BaSr2Zn (P4/mmm, no. 123) by HSE06 → electronic DOS in a window of about ±0.2 eV centered on the Fermi energy 0.850 states/eV per atom, average band velocity magnitude at E_F 3.591 10⁵ m/s, VRH shear modulus G 9.09 GPa, E_Hill 22.29 GPa, elastic tensor component C11 30.89 GPa, elastic tensor component C12 0.89 GPa
Pt2Al3 (I4/mmm), on the lattice of Co2Al3 by rSCAN → electronic DOS in a window of about ±0.2 eV centered on the Fermi energy 0.189 states/eV per atom
MoNbAl2 (P4/mmm, no. 123), on the lattice of TiNbAl2 by MS1 → electronic DOS in a window of about ±0.2 eV centered on the Fermi energy 0.670 states/eV per atom
Ti2RuSi2 (Immm, no. 71) by r2SCAN+SOC → electronic DOS in a window of about ±0.2 eV centered on the Fermi energy 0.619 states/eV per atom
LaAgSb (P-6m2, no. 187) by LDA (VWN) → electronic DOS in a window of about ±0.2 eV centered on the Fermi energy 0.830 states/eV per atom, average band velocity magnitude at E_F 3.134 10⁵ m/s
MoCu2Al (P63/mmc, no. 194) by r²SCAN → electronic DOS in a window of about ±0.2 eV centered on the Fermi energy 0.552 states/eV per atom, spin polarisation of the electronic states near the Fermi level 48.73 %, highest spin moment of any atom 1.120 μ_B
CuIn4 (Pm-3m, no. 221) by SOGGA (remark: doubtful) → electronic DOS in a window of about ±0.2 eV centered on the Fermi energy 0.379 states/eV per atom
Ti2SiC (R3m, no. 160) by r²SCAN → electronic DOS in a window of about ±0.2 eV centered on the Fermi energy 0.430 states/eV per atom, average band velocity magnitude at E_F 4.744 10⁵ m/s
VRh (Cmmm, no. 65), +1.6% uniaxial strain along [001], other dimensions held by LDA → electronic DOS in a window of about ±0.2 eV centered on the Fermi energy 0.829 states/eV per atom, average band velocity magnitude at E_F 2.691 10⁵ m/s, E_strain 4.134 meV atom⁻¹, uniaxial normal stress (compression negative) 6.747 GPa
La4Au3Li (P4/mmm, no. 123) by r²SCAN → electronic DOS in a window of about ±0.2 eV centered on the Fermi energy 0.841 states/eV per atom, VRH shear modulus G 17.12 GPa, E_Hill 45.67 GPa, elastic tensor component C11 74.12 GPa, elastic tensor component C12 38.27 GPa, elastic tensor component C13 34.40 GPa
yttrium dialuminide (P6/mmm, no. 191) by GGA-PBEsol → electronic DOS in a window of about ±0.2 eV centered on the Fermi energy 0.408 states/eV per atom, average band velocity magnitude at E_F 5.770 10⁵ m/s
distrontium cuprate (Immm, no. 71), -1.2% biaxial strain in the (001) plane by HSE06 → electronic DOS in a window of about ±0.2 eV centered on the Fermi energy 0.089 states/eV per atom, E_strain 2.405 meV atom⁻¹, half-trace of the in-plane stress tensor (compression negative) -2.295 GPa
Ir2Cu2Pd (R-3m, no. 166) by GGA-PBEsol → electronic DOS in a window of about ±0.2 eV centered on the Fermi energy 0.751 states/eV per atom, VRH shear modulus G 109.4 GPa, E_Hill 286.2 GPa, elastic tensor component C11 458.5 GPa, elastic tensor component C12 169.5 GPa, elastic tensor component C13 149.5 GPa
Ta2W3 (R-3m, no. 166) by OFR2 → electronic DOS in a window of about ±0.2 eV centered on the Fermi energy 0.525 states/eV per atom
V2Pd2C (R-3m) by HSE06 → electronic DOS in a window of about ±0.2 eV centered on the Fermi energy 0.676 states/eV per atom
Y3Zr (Pm-3m) by r²SCAN → electronic DOS in a window of about ±0.2 eV centered on the Fermi energy 1.423 states/eV per atom, average band velocity magnitude at E_F 2.639 10⁵ m/s, free-carrier plasma energy averaged over all directions 3.098 eV, orientationally averaged ρλ figure of merit 15.49 10⁻¹⁶ Ω m²
CaZr2Ni2 (I4/mmm, no. 139) by r²SCAN → electronic DOS in a window of about ±0.2 eV centered on the Fermi energy 0.451 states/eV per atom
SnHgBe2Te4 (P3m1, no. 156) by rSCAN → electronic DOS in a window of about ±0.2 eV centered on the Fermi energy 0.309 states/eV per atom
MgPd3Ni2 (P-3m1, no. 164) by r²SCAN → electronic DOS in a window of about ±0.2 eV centered on the Fermi energy 0.756 states/eV per atom, spin polarisation of the electronic states near the Fermi level -72.84 %, highest spin moment of any atom 0.983 μ_B
BiIn2SbTe6 (Pm, no. 6), -3% biaxial strain in the (001) plane by PBEsol+D3(BJ) → electronic DOS in a window of about ±0.2 eV centered on the Fermi energy 0.119 states/eV per atom
MgNi (P4/mmm, no. 123) by r²SCAN → electronic DOS in a window of about ±0.2 eV centered on the Fermi energy 0.409 states/eV per atom, average band velocity magnitude at E_F 5.563 10⁵ m/s
TiPt4Al (Cmmm, no. 65), +3% biaxial strain in the (001) plane by optB88-vdW → electronic DOS in a window of about ±0.2 eV centered on the Fermi energy 0.424 states/eV per atom
ZrTiNSe (R3m, no. 160), on the lattice of ZrTiCSe by LDA → electronic DOS in a window of about ±0.2 eV centered on the Fermi energy 0.562 states/eV per atom, average band velocity magnitude at E_F 3.999 10⁵ m/s
ZnSe (Fm-3m) by optB88-vdW → electronic DOS in a window of about ±0.2 eV centered on the Fermi energy 0.339 states/eV per atom, average band velocity magnitude at E_F 4.208 10⁵ m/s, relative energy vs. the wurtzite polymorph 206.8 meV atom⁻¹
LiAg2Al (Fm-3m, no. 225), on the lattice of YAg2Al by r²SCAN → electronic DOS in a window of about ±0.2 eV centered on the Fermi energy 0.310 states/eV per atom, average band velocity magnitude at E_F 11.51 10⁵ m/s, free-carrier plasma energy averaged over all directions 7.545 eV, orientationally averaged ρλ figure of merit 10.28 10⁻¹⁶ Ω m²
Mo3Ru (Immm, no. 71) by r²SCAN → electronic DOS in a window of about ±0.2 eV centered on the Fermi energy 0.885 states/eV per atom, average band velocity magnitude at E_F 4.401 10⁵ m/s, free-carrier plasma energy averaged over all directions 6.201 eV, orientationally averaged ρλ figure of merit 7.070 10⁻¹⁶ Ω m²
Au4Zn3 (I4/mmm, no. 139) by HSE06 → electronic DOS in a window of about ±0.2 eV centered on the Fermi energy 0.243 states/eV per atom
Ti2VZn (P4/mmm, no. 123) by GGA-PBEsol → electronic DOS in a window of about ±0.2 eV centered on the Fermi energy 1.404 states/eV per atom, average band velocity magnitude at E_F 2.520 10⁵ m/s, elastic tensor component C11 144.3 GPa, elastic tensor component C12 155.4 GPa, elastic tensor component C13 110.6 GPa, elastic tensor component C33 148.5 GPa
Ta2W3Ge (R-3m, no. 166) by mBEEF → electronic DOS in a window of about ±0.2 eV centered on the Fermi energy 0.292 states/eV per atom
Pd2Te2SeS (Pm, no. 6) by MS1 → electronic DOS in a window of about ±0.2 eV centered on the Fermi energy 0.403 states/eV per atom
MgSr2Al7 (P-4m2, no. 115) by r²SCAN (remark: doubtful) → electronic DOS in a window of about ±0.2 eV centered on the Fermi energy 0.238 states/eV per atom
Ir4Ga3Al (P4/mmm) by LDA → electronic DOS in a window of about ±0.2 eV centered on the Fermi energy 0.353 states/eV per atom